Calculated properties

Pt (space group Fm3̄m, No. 225), interstitial hydrogen atom, energetically preferred site, H with 4 neighboring Pt by r²SCAN (remark: run without spin, though r2SCAN would give the crystal moments) → shortest H-Pt interatomic distance 1.80 angstrom, distance between the H atom and the closest Pt site of the perfect lattice 1.71 angstrom